Relaxed structures from a DFT study of Ru(CO)4 adsorbed on Ru/Si-terminated CsCl-type RuSi(110) precovered with 3.1 N(CH3)2 per nm²

They can include metastable forms and reference structures, such as a clean host or a free molecule. Learned potentials proposed many of the starting structures, and made any amorphous part.

A slab (C10H18N3O4Ru33Si32), relaxed in rev-vdW-DF2 with the first 32 atoms held:
100
Lattice="10.1525 0 0 -3.3842 9.5719 0 0 0 25" pbc="T T F"
Ru 0.846 1.196 6
Si 3.384 1.196 6
Ru 5.922 1.196 6
Si 8.46 1.196 6
Si 0 3.59 6
Ru 2.538 3.59 6
Si 5.076 3.59 6
Ru 7.614 3.59 6
Ru -0.846 5.982 6
Si 1.692 5.982 6
Ru 4.23 5.982 6
Si 6.768 5.982 6
Si -1.692 8.375 6
Ru 0.846 8.375 6
Si 3.384 8.375 6
Ru 5.922 8.375 6
Si 0 0 8.072
Ru 2.538 0 8.072
Si 5.076 0 8.072
Ru 7.614 0 8.072
Ru -0.846 2.393 8.072
Si 1.692 2.393 8.072
Ru 4.23 2.393 8.072
Si 6.768 2.393 8.072
Si -1.692 4.786 8.072
Ru 0.846 4.786 8.072
Si 3.384 4.786 8.072
Ru 5.922 4.786 8.072
Ru -2.538 7.179 8.072
Si 0 7.179 8.072
Ru 2.538 7.179 8.072
Si 5.076 7.179 8.072
Ru 5.94 1.222 10.023
Ru 0.819 8.338 10.038
Ru 0.833 1.198 10.091
Ru 2.494 3.614 10.108
Ru 7.627 3.608 10.116
Ru 4.235 5.971 10.091
Ru 5.96 8.342 10.107
Si 3.413 1.162 10.17
Si 8.466 1.177 10.157
Si -0.013 3.574 10.214
Si 5.056 3.589 10.156
Ru -0.849 5.98 10.213
Si 1.711 5.992 10.188
Si 6.758 5.966 10.213
Si -1.691 8.398 10.188
Si 3.342 8.391 10.169
Ru 2.549 0.023 12.115
Ru 7.533 0.016 12.093
Ru 4.273 2.321 12.092
Si 1.733 2.398 12.127
Ru 2.554 7.2 12.115
Si 5.066 7.221 12.128
Ru 9.24 2.332 12.161
Si 6.743 2.357 12.167
Ru 5.886 4.704 12.16
Si 8.407 4.713 12.203
Si 0.08 7.292 12.25
Ru 0.949 4.736 12.342
Ru 7.531 7.261 12.343
Si 0.104 0.061 12.525
Si 3.403 4.906 12.519
Si 5.097 0.029 12.949
N 9.773 1.046 14.023
N 4.493 4.779 14.018
H 4.082 2.676 14.113
H 4.544 9.529 14.118
Ru -0.9 5.907 14.225
C 0.972 4.812 14.342
C -2.56 7.308 14.341
H 4.769 6.823 14.547
H 1.449 1.999 14.551
N 1.604 9.463 14.696
C 8.586 0.586 14.763
H 3.194 0.966 14.82
C 4.457 3.506 14.758
H 3.224 8.144 14.857
C 0.562 1.567 15.025
C 4.662 5.841 15.022
H 7.99 1.434 15.129
H 5.455 3.226 15.123
C 8.319 4.592 15.188
O 1.602 4.514 15.301
O 7.103 7.802 15.302
C 3.9 0.448 15.479
C 2.492 8.645 15.501
H 0.072 2.357 15.614
H 3.751 3.577 15.602
H 5.571 5.648 15.612
H 5.505 9.517 15.606
H 0.875 0.754 15.703
H 3.79 5.86 15.697
O 7.753 3.799 15.823
C -0.355 6.684 15.888
H 1.939 7.861 16.042
H -0.043 9.233 16.011
H 4.276 1.159 16.242
H 3.026 9.252 16.257
O -0.172 6.947 17

A slab (C10H18N3O4Ru33Si32), relaxed in rev-vdW-DF2 with the first 32 atoms held:
100
Lattice="10.1525 0 0 -3.3842 9.5719 0 0 0 25" pbc="T T F"
Ru 0.846 1.196 6
Si 3.384 1.196 6
Ru 5.922 1.196 6
Si 8.46 1.196 6
Si 0 3.59 6
Ru 2.538 3.59 6
Si 5.076 3.59 6
Ru 7.614 3.59 6
Ru -0.846 5.982 6
Si 1.692 5.982 6
Ru 4.23 5.982 6
Si 6.768 5.982 6
Si -1.692 8.375 6
Ru 0.846 8.375 6
Si 3.384 8.375 6
Ru 5.922 8.375 6
Si 0 0 8.072
Ru 2.538 0 8.072
Si 5.076 0 8.072
Ru 7.614 0 8.072
Ru -0.846 2.393 8.072
Si 1.692 2.393 8.072
Ru 4.23 2.393 8.072
Si 6.768 2.393 8.072
Si -1.692 4.786 8.072
Ru 0.846 4.786 8.072
Si 3.384 4.786 8.072
Ru 5.922 4.786 8.072
Ru -2.538 7.179 8.072
Si 0 7.179 8.072
Ru 2.538 7.179 8.072
Si 5.076 7.179 8.072
Ru 0.84 1.213 10.093
Ru 5.926 1.185 10.098
Ru 2.524 3.605 10.123
Ru 7.643 3.588 10.102
Ru 4.208 5.963 10.064
Ru 0.827 8.358 10.063
Ru 5.97 8.355 10.052
Si 3.392 1.177 10.16
Si 8.475 1.15 10.171
Si -0.025 3.557 10.203
Si 5.064 3.586 10.174
Ru -0.873 5.988 10.194
Si 1.701 6.001 10.161
Si 6.715 5.994 10.201
Si 3.414 8.338 10.199
Si -1.708 8.381 10.185
Ru 2.508 0.007 12.099
Si 1.689 2.428 12.118
Si 6.76 2.417 12.091
Ru 5.898 4.791 12.115
Ru 2.492 7.197 12.122
Ru 4.252 9.497 12.124
Ru 4.176 2.337 12.165
Ru 9.221 2.329 12.174
Si 8.427 4.733 12.207
Si 3.414 4.798 12.204
Si 0.017 7.273 12.226
Ru 0.909 4.753 12.269
Ru 7.482 7.25 12.372
Si 5.186 0.059 12.501
Si 0.031 0.016 12.564
Si 4.941 7.086 12.952
N -0.352 1.073 14.044
N 4.737 1.104 14.006
H 2.872 0.04 14.226
H 7.841 0.218 14.239
Ru -0.814 5.929 14.212
C 1.083 4.804 14.261
C -2.429 7.336 14.37
H 1.496 2.029 14.477
H 6.526 2.177 14.457
N 4.555 6.773 14.642
H 5.833 5.097 14.662
C 3.655 0.55 14.833
C 8.665 0.625 14.868
H 3.041 8.217 14.883
C 0.621 1.623 14.993
C 5.641 1.769 14.956
O 1.77 4.51 15.177
C 8.478 4.655 15.323
C 5.152 5.646 15.339
O 7.332 7.905 15.334
H 3.173 1.352 15.408
H 8.267 1.474 15.44
H 5.109 2.609 15.433
C 3.586 7.465 15.473
H 0.678 9.379 15.537
H 0.156 2.441 15.563
H 5.606 9.405 15.559
H 0.945 0.838 15.699
H 5.964 1.063 15.744
H 4.37 4.944 15.682
C -0.034 6.849 15.691
H 2.849 6.753 15.88
O 7.983 3.887 16.041
H 5.743 5.979 16.213
H 4.075 7.963 16.334
O 0.356 7.282 16.692

A slab (C10H18N3O4Ru33Si32), relaxed in rev-vdW-DF2 with the first 32 atoms held:
100
Lattice="10.1525 0 0 -3.3842 9.5719 0 0 0 25" pbc="T T F"
Ru 0.846 1.196 6
Si 3.384 1.196 6
Ru 5.922 1.196 6
Si 8.46 1.196 6
Si 0 3.59 6
Ru 2.538 3.59 6
Si 5.076 3.59 6
Ru 7.614 3.59 6
Ru -0.846 5.982 6
Si 1.692 5.982 6
Ru 4.23 5.982 6
Si 6.768 5.982 6
Si -1.692 8.375 6
Ru 0.846 8.375 6
Si 3.384 8.375 6
Ru 5.922 8.375 6
Si 0 0 8.072
Ru 2.538 0 8.072
Si 5.076 0 8.072
Ru 7.614 0 8.072
Ru -0.846 2.393 8.072
Si 1.692 2.393 8.072
Ru 4.23 2.393 8.072
Si 6.768 2.393 8.072
Si -1.692 4.786 8.072
Ru 0.846 4.786 8.072
Si 3.384 4.786 8.072
Ru 5.922 4.786 8.072
Ru -2.538 7.179 8.072
Si 0 7.179 8.072
Ru 2.538 7.179 8.072
Si 5.076 7.179 8.072
Ru 4.221 5.937 10.04
Ru 5.966 8.358 10.046
Ru 0.817 1.21 10.115
Ru 5.922 1.199 10.082
Ru 2.511 3.582 10.118
Ru 7.651 3.608 10.079
Ru 0.838 8.364 10.074
Si 3.37 1.202 10.168
Si 8.451 1.181 10.208
Si -0.041 3.548 10.221
Si 5.106 3.582 10.168
Ru -0.878 6.007 10.197
Si 1.704 5.977 10.154
Si 6.726 5.996 10.205
Si 3.443 8.338 10.167
Si -1.721 8.391 10.204
Ru 2.539 0.014 12.105
Ru 5.928 4.801 12.125
Ru 2.59 7.15 12.08
Si 1.689 9.547 12.087
Ru 4.206 9.507 12.114
Si 1.723 2.406 12.16
Ru 9.177 2.357 12.21
Ru 4.253 2.451 12.151
Si 3.409 4.831 12.167
Si 0.088 7.258 12.15
Ru 0.899 4.737 12.252
Si 8.413 4.753 12.266
Ru 7.453 7.316 12.397
Si -0.003 0.085 12.597
Si 6.705 2.257 12.556
Si 4.993 7.056 13.065
N 5.521 2.272 14.029
N -0.343 1.114 14.104
H 5.889 4.366 14.239
Ru -0.699 6.084 14.186
H 7.873 0.239 14.331
C 1.096 4.867 14.254
C -2.294 7.574 14.324
H 5.33 0.193 14.476
H 1.606 1.902 14.509
H 2.708 7.691 14.51
C 5.493 3.508 14.826
N 4.665 6.959 14.794
C 8.656 0.732 14.941
C 5.213 1.171 14.958
C 0.674 1.645 15.031
H 4.464 3.755 15.13
O 1.794 4.553 15.156
H 4.172 1.258 15.311
C 3.389 7.395 15.329
O -2.551 8.239 15.272
H 8.218 1.631 15.406
C 0.128 7.28 15.423
H 0.288 2.545 15.526
C -1.422 4.92 15.503
H 6.418 6 15.481
H 8.974 0.027 15.727
H 6.132 3.403 15.719
H 0.913 0.887 15.794
H 5.887 1.21 15.833
C 5.489 6.429 15.865
H 2.904 6.586 15.9
H 3.506 8.266 16.006
O 0.517 8.01 16.232
O 8.4 4.191 16.345
H 4.935 5.646 16.415
H 5.761 7.215 16.593

A slab (C6H18N3Ru32Si32), relaxed in rev-vdW-DF2 with the first 32 atoms held:
91
Lattice="10.1525 0 0 -3.3842 9.5719 0 0 0 25" pbc="T T F"
Ru 0.846 1.196 6
Si 3.384 1.196 6
Ru 5.922 1.196 6
Si 8.46 1.196 6
Si 0 3.59 6
Ru 2.538 3.59 6
Si 5.076 3.59 6
Ru 7.614 3.59 6
Ru -0.846 5.982 6
Si 1.692 5.982 6
Ru 4.23 5.982 6
Si 6.768 5.982 6
Si -1.692 8.375 6
Ru 0.846 8.375 6
Si 3.384 8.375 6
Ru 5.922 8.375 6
Si 0 0 8.072
Ru 2.538 0 8.072
Si 5.076 0 8.072
Ru 7.614 0 8.072
Ru -0.846 2.393 8.072
Si 1.692 2.393 8.072
Ru 4.23 2.393 8.072
Si 6.768 2.393 8.072
Si -1.692 4.786 8.072
Ru 0.846 4.786 8.072
Si 3.384 4.786 8.072
Ru 5.922 4.786 8.072
Ru -2.538 7.179 8.072
Si 0 7.179 8.072
Ru 2.538 7.179 8.072
Si 5.076 7.179 8.072
Ru 5.949 1.234 10.038
Ru 2.527 3.567 10.043
Ru 0.826 8.347 10.028
Ru 5.904 8.357 10.043
Ru 0.819 1.212 10.077
Ru 7.634 3.617 10.136
Ru -0.847 5.981 10.135
Ru 4.254 5.962 10.077
Si 3.414 1.162 10.183
Si 8.479 1.183 10.197
Si -0.004 3.602 10.234
Si 5.058 3.603 10.197
Si 1.716 5.964 10.191
Si 6.782 5.984 10.234
Si -1.718 8.392 10.191
Si 3.341 8.392 10.183
Ru 2.524 0.002 12.127
Si 1.727 2.412 12.11
Ru 4.238 2.352 12.113
Ru 2.545 7.166 12.127
Si 5.083 7.218 12.11
Ru 4.188 9.566 12.113
Si 6.739 2.352 12.163
Ru 9.251 2.362 12.221
Ru 5.912 4.723 12.221
Ru 0.936 4.789 12.159
Ru -2.566 7.265 12.159
Si -1.65 4.846 12.27
Si 0.04 7.236 12.277
Si 0.113 0.119 12.716
Si 3.459 4.932 12.717
Si 1.618 9.467 12.952
N -0.395 1.231 14.151
N 4.678 4.824 14.151
H 7.871 0.239 14.295
H 4.373 2.715 14.297
H 1.475 2.146 14.572
H 4.916 6.894 14.573
N 1.554 9.38 14.715
C 8.593 0.788 14.933
H 3.167 0.918 14.862
C 4.649 3.579 14.934
H 3.191 8.078 14.867
C 0.546 1.865 15.082
C 4.961 5.924 15.083
H 8.056 1.65 15.365
H 5.642 3.361 15.365
C 3.815 0.296 15.491
H 0.098 2.782 15.499
H 5.976 5.807 15.5
C 2.388 8.484 15.493
H 8.915 0.111 15.749
H 3.904 3.657 15.751
H 0.792 1.172 15.909
H 4.226 5.924 15.91
H 1.803 7.623 15.879
H -0.186 9.03 15.877
H 4.16 0.89 16.362
H 2.831 9.007 16.365
